Compound  Space group  System  Functional  Remark  Specific surface energy [J m⁻²]
BiPd (11-20)  P6_3/mmc  8.6 Å slab  PET-MAD-S 1.6 (machine-learned potential)  -  0.8
TiNbC2 (11-20)  R-3m  9.3 Å slab  PBEsol  -  3.7
PdNiB (100)  Pmn2_1  6.1 Å slab  LDA  doubtful: it includes the strain energy of another functional's geometry  2.4
Ga3PSb2 (010)  Imm2  19.0 Å slab  PBE  -  0.4